Calculated properties

crystal; space group; case; functional; charge-state transition level (0/−) referenced to the VBM [eV]; charge-state transition level (0/−) under the CBM [eV]
Zn3Se2S; Cc; Li substitutional on Zn, at (0, 0.08, 0), Wyckoff 4a; r²SCAN with HSE06 band edges; 0.09; 2.59
Cu2In2SeS3; C2; Cu vacancy defect; r²SCAN with HSE06 band edges; 0.05; 1.04